{"compound": "tetragonal (P42/nmc) HfO2:Sc with Sc at a cation-site fraction of 6.25% and compensating V_O at an O-site fraction of 1.56%", "system": "clamped to the polar phase's (111) plane at -3% biaxial strain, in its own lowest orientation, one quasi-random Hf30Sc2O63 cell", "method": "r2SCAN+rVV10", "remark": "the tetragonal cell is distorted, and is tetragonal only on average", "mean Born effective charge of Sc [e]": 3.93, "mean Born effective charge of Hf [e]": 5.04, "mean Born effective charge of O [e]": -2.53}